Calculated properties

ScHfIr2 (space group Cmmm)
functional: r2SCAN+SOC
N(E) within ~0.2 eV of EF: 0.421 states/eV per atom
average vF: 5.644 10⁵ m/s

NiCoIn2Sb2 (space group #160), ε_biax = +1% in the (10-10) plane, all other strains zero
functional: HSE06
N(E) within ~0.2 eV of EF: 0.232 states/eV per atom
strain energy: 2.731 meV/atom
mean in-plane stress (negative in compression): 2.146 GPa

GaZrSc2 (space group #47)
functional: WC
N(E) within ~0.2 eV of EF: 1.266 states/eV per atom
average vF: 2.213 10⁵ m/s

titanium monofluoride (space group #166), -2% equibiaxial strain in (0001)
functional: HSE06+D3(BJ)
N(E) within ~0.2 eV of EF: 0.238 states/eV per atom
average vF: 1.705 10⁵ m/s
strain energy: 10.27 meV/atom
mean in-plane stress (negative in compression): -6.803 GPa

C15 TiCo2 (space group Fd-3m), +5.4% shear strain between [001] and [110]
functional: r2SCAN+rVV10
N(E) within ~0.2 eV of EF: 1.341 states/eV per atom

PdBaSiGe2 (space group #107)
functional: r2SCAN+SOC
N(E) within ~0.2 eV of EF: 0.377 states/eV per atom

Ca3AlO (space group Pm-3m), +0.5% uniaxial strain along [110]
functional: AM05
N(E) within ~0.2 eV of EF: 0.702 states/eV per atom

HgSbP (space group #8)
functional: HSE06+D3(BJ)
N(E) within ~0.2 eV of EF: 0.046 states/eV per atom